Computed values

rVV10 predicts that a neutral silicon vacancy (VSi) in low cristobalite (silica) (24-site supercell) has a net μ_spin per cell of 3.999 μ_B and a maximum site-projected spin moment of 0.759 μ_B.